Calculated properties

HfTaMn (I4mm) was studied in r²SCAN, where its 450 nm reflectance equals 61 %, its 550 nm reflectance equals 53 %, its 633 nm reflectance equals 56 % and its 650 nm reflectance equals 56 %.

Ta4ZnSi (P4/mcc) was studied in r²SCAN, where its 450 nm reflectance equals 51 %, its 550 nm reflectance equals 54 %, its 633 nm reflectance equals 54 % and its 650 nm reflectance equals 55 %.